DFT results

compound & symmetry & case & method & remark & result & observed \\
\hline
ZnCu$_2$SiS$_2$Te$_2$ & Fmm2 & - & PET-MAD-S 1.6 (machine-learned potential) & - & volume 22.0 Å³ per atom & - \\
Cr & Pm$\bar{3}$n & substitutional Lu atom (Lu$_{\mathrm{Cr}}$) (14-fold site), 3.12% Lu doping & GGA-PBEsol & - & density of states within about 0.4 eV of the Fermi level 0.860 states/eV per atom & - \\
B$_4$PAsSb$_2$ & Pmm2 & Se incorporated on the As sublattice (Se$_{\mathrm{As}}$), 1/8 substitution & r2SCAN meta-GGA & - & calculated widest gap near the Fermi level 0.295 eV; calculated gap between filled and empty levels 0.000 eV & - \\
TiCs$_2$Br$_5$I & I4mm & neutral missing Ti atom (v$_{\mathrm{Ti}}$), calculated in a cell of 36 atoms & HSE06 hybrid DFT & - & calculated widest gap near the Fermi level 2.014 eV; calculated gap between filled and empty levels 2.014 eV & - \\
Zn$_2$HgS$_3$ & P3m1 & - & Stillinger-Weber (force field) & - & volume 21.5 Å³ per atom & - \\
AlB$_3$N$_2$P$_2$ & Cm & ultrathin sheet, thickness 1 layer & HSE06+D3 & - & share of 589 nm light that the free film absorbs 0.000 %; share of 193 nm light that the free film absorbs 12.18 % & - \\
In$_8$Sr & I4/mmm & neutral native Sr interstitial (Sr$_{\mathrm{i}}$), In-rich environment, 27 atoms per supercell & GGA-PBEsol & doubtful: the cells may differ in a second way, such as a distortion that only some of them made, so their differences needn't come from the stated change & formation energy 1.00 eV & - \\
Cu$_3$Ni$_4$Ti & I4/mmm & - & r2SCAN meta-GGA & - & volume 11.3 Å³ per atom & - \\
Cr$_4$Ta$_4$TiHf$_3$ & P2/m & - & GGA-PBEsol & - & volume 16.2 Å³ per atom & - \\
SnCr$_4$S$_8$ & F$\bar{4}$3m & (001) slab, 10.0 Å thick film & TM & doubtful: it includes the strain energy of another functional's geometry & surface energy -0.52 J/m² & - \\
Sb$_5$Se$_8$ & F$\bar{4}$3m & - & BEEF-vdW & - & density of states within about 0.4 eV of the Fermi level 0.240 states/eV per atom & - \\
TaRu3Ge2 & - & (101) film, about 11 Å thick (on the ordered crystal's own axes), with Pd for the outermost Ru & HSE06 hybrid DFT & - & calculated band gap 0.00 eV & - \\
andalusite (Al$_2$SiO$_5$) & - & Cr incorporated on the Si sublattice (Cr$_{\mathrm{Si}}$), 1/4 substitution & r2SCAN meta-GGA & - & net spin moment of the cell 2 μB; largest spin moment on one atom 1.642 μB & - \\
Au$_4$RuSc$_5$ & P4/mmm & Lu incorporated on the Sc sublattice (Lu$_{\mathrm{Sc}}$) (site 1 of 3), 5% Lu doping & HSE12 & doubtful: the k-mesh, or the interpolation on it, may be too coarse & density of states within about 0.4 eV of the Fermi level 0.439 states/eV per atom & - \\
NiAs-type PdTe & - & - & r2SCAN+SOC & - & density of states within about 0.4 eV of the Fermi level 0.507 states/eV per atom & - \\
La3NbO7 & Cmcm & Bi substituting for Nb, 1 in 4 & HSE06 hybrid DFT & - & calculated widest gap near the Fermi level 3.837 eV; calculated gap between filled and empty levels 3.837 eV & undoped La3NbO7 (phase not stated): band gap = 3.9 eV (powder) \\
NiMn$_2$Ge & P4/mmm & neutral Mn antisite on the Ni site (Mn$_{\mathrm{Ni}}$), 32-atom host supercell, chemical potentials taken from the elemental phases & r2SCAN meta-GGA & - & formation energy 0.81 eV & - \\
RaPtBr5Cl & Cm & - & DD-r2SCANH & - & calculated band gap 2.55 eV & - \\
Co$_2$CaSiGe & I4mm & neutral missing Ca atom (v$_{\mathrm{Ca}}$), 25-atom host supercell, chemical potentials taken from the elemental phases & PET-MAD-S 1.6 (machine-learned potential) & - & formation energy 3.30 eV & - \\
Sn3SiGe4 & Cm & neutral Ge vacancy (site 8 of 8), 48-atom cell, from the pure elements & HSE06 hybrid DFT & doubtful: it includes the strain energy of another functional's geometry & formation energy 2.25 eV & - \\
Ga$_5$Co$_6$Hf & Cmmm & (010) slab, 12.2 Å thick film & HISS & - & largest spin moment on one atom 1.867 μB & - \\
CaLaY2Ru & P4/mmm & neutral Ca-on-La antisite, 30-atom cell & r2SCAN meta-GGA & - & density of states within about 0.4 eV of the Fermi level 0.913 states/eV per atom & - \\
SnAg$_2$Pd$_3$ & P2/m & (001) slab, 20.8 Å thick film & GGA-PBEsol & - & density of states within about 0.2 eV of the Fermi level 0.336 states/eV per atom & - \\
Pd2GeO6 & C2/m & sheet, 2 layers & HSEsol & - & calculated smallest direct gap 3.278 eV & - \\